DFT results

Crystal, Case, Method, Remark, Result
Si0.5Ge0.5(100)-(2×1) with the dangling bond of each dimer atom saturated by one H, "reaction Ge-H* + Hf(NMe2)4 → Ge-Hf(NMe2)3* + HNMe2 (Hf(NMe2)4 = tetrakis(dimethylamido)hafnium), 1.22 nm² surface unit cell, gas-phase pressure of 10 Pa", transition-state theory on rev-vdW-DF2//r2SCAN+rVV10, this method missed its lab check on sticking probabilities; one random arrangement of the alloy, "log10(r_net / s⁻¹) per site at 150 °C, competing reactions neglected 1.1; log10(r_net / s⁻¹) per site at 250 °C, competing reactions neglected 0.4; log10(r_net / s⁻¹) per site at 350 °C, competing reactions neglected 0.0; log10(r_net / s⁻¹) per site at 450 °C, competing reactions neglected -0.3"
conversion of adsorbed cyclic CCCHCHCH into adsorbed CCHCHCHC on NiSi2(111) with Si termination, -, optB88-vdW//rev-vdW-DF2, the same calculation in rev-vdW-DF2 missed its lab check, transition-state energy relative to the adsorbed reactant 2.56 eV